Simulation summary

* TiSi2 (Fddd), randomly placed Hf atoms on Ti sites, 6.2 per 100 lattice sites, or 19% of the Ti sites: PBEsol typical nearest-neighbor distance d(Hf–Hf) 4.24 angstrom, typical interatomic distance from hafnium to the closest titanium atom 3.18 angstrom, typical interatomic distance from hafnium to the closest silicon atom 2.60 angstrom, typical nearest-neighbor distance d(Ti–Ti) 3.20 angstrom, typical interatomic distance from titanium to the closest silicon atom 2.54 angstrom, typical nearest-neighbor distance d(Si–Si) 2.52 angstrom